According to r2SCAN+rVV10, CaCoNiSi2 [I-4m2] has a volume of 15 Å³/atom.
At the Stillinger-Weber (force field) level, ordered Hg0.6Zn0.4Te [Imm2, orthorhombic] shows a volume of 31 Å³/atom.